DFT results

A (110)-oriented surface of CsCl-type ScZn (11.7-Å-thick slab) was studied in MACE-MPA-0 (machine-learned potential), where its surface energy γ equals 1.3 J m⁻².

Within HISS, the (110) surface of SrGeF6 (Fm-3m) (11.9 Å film) is found to have a calculated lowest direct band-gap energy E$_{dir}$ of 8.187 eV.